We ran DFT-r2SCAN on vacancy-mediated palladium diffusion in V2AlC (vanadium aluminum carbide) [P63/mmc, no. 194] (substituting for Al, as a complex with a vacant Al site) (remark: not checked against measurements) and found that its Eb(solute–vacancy), with Eb > 0 for attraction is -0.11 eV.
When vacancy-mediated potassium diffusion in TaN (tantalum nitride) [P-6m2, no. 187] (substituting for Ta, as a complex with a vacant Ta site) is calculated with RPBE on r2SCAN geometries (remark: not checked against measurements; a structure wasn't relaxed in its final electronic state), the Eb(solute–vacancy), with Eb > 0 for attraction is 1.04 eV.
We ran optB86b-vdW on r2SCAN geometries on Y migration by the vacancy mechanism in Ni2Al3 [P-3m1] (on Al's site, paired with a vacancy of Al) (remark: not checked against measurements; the host rearranges differently round the pair and the lone vacancy) and found that its Eb(solute–vacancy), with Eb > 0 for attraction is 1.98 eV.
We ran optB86b-vdW on r2SCAN geometries on vacancy-mediated iridium diffusion in Ru-Al compound RuAl [Pm-3m, no. 221] (substituting for Ru, as a complex with a vacant Ru site) (remark: not checked against measurements) and found that its Eb(solute–vacancy), with Eb > 0 for attraction is 0.04 eV.
When Re migration by the vacancy mechanism in Ti3SiC2 [P63/mmc] (on Si's site, paired with a vacancy of Si) is calculated with PBEsol on r2SCAN geometries (remark: not checked against measurements), the Eb(solute–vacancy), with Eb > 0 for attraction is 0.07 eV.
We ran optB86b-vdW on r2SCAN geometries on vacancy-mediated lanthanum diffusion in TiSi2 (titanium silicide) [Cmcm, no. 63] (replacing silicon, paired with a silicon vacancy, with a < c < b) (remark: not checked against measurements) and found that its Eb(solute–vacancy), with Eb > 0 for attraction is 2.49 eV.
When Ge migration by the vacancy mechanism in TaB2 [P6/mmm] (on Ta's site, paired with a vacancy of Ta) is calculated with DFT-r2SCAN (remark: not checked against measurements; the ideal crystal is unstable in this method), the Eb(solute–vacancy), with Eb > 0 for attraction is 0.21 eV.
When vacancy-mediated gold diffusion in Os-Al compound OsAl [Pm-3m, no. 221] (substituting for Al, as a complex with a vacant Al site) is calculated with PBEsol on r2SCAN geometries (remark: not checked against measurements; a lower, disordered structure isn't counted; in the lowest pair an atom of Os has filled the Al vacancy and left its own site empty), the Eb(solute–vacancy), with Eb > 0 for attraction is 0.60 eV.